Computed values

formula, space group, functional, remark, net magnetic moment [μB/atom]
ZrTaC2, R-3m, r2SCAN+rVV10, -, 0.00
lithium nickel tin oxide (Li2NiSn3O8), "R-3m, #166", r²SCAN, the magnetic order is undecided, 0.14